Computed values

Q: What does r2SCAN meta-GGA give for C solute at the Σ13 (431)/[-111] symmetrical tilt grain boundary of bcc W (most stable interstitial site, solute coverage of 1 atom per 1.02 nm²) (remark: this method missed its lab check)?
A: The segregation energy from an interstitial site in bulk W (negative if bound) is -2.33 eV.

Q: What does RPBE give for C at the coincidence interface of W(001) with TiN(001) (one solute atom per 0.80 nm², matched at 8:9 surface cells, rotated by 45°, TiN strained by -0.2% and -0.2%) (remark: not checked against measurements; an idealized interface, with no sites tried inside the TiN)?
A: The segregation energy from an interstitial site in bulk W (negative if bound) (most stable site) is -2.45 eV.